Computed values

Y2O2(O2) (C2/m) by time-dependent r²SCAN → main peak position of the TDDFT energy-loss function 37.1 eV
Pd2Si (P-62m) by time-dependent r²SCAN → main peak position of the TDDFT energy-loss function 23.5 eV